First-principles data

r2SCAN predicts that InZn in Cmcm, orthorhombic has a magnetization M of 0.0 μB per atom.

HSE06 predicts that NbCu3O4 in I-42m, tetragonal has a theoretical Eg of 1.4 eV.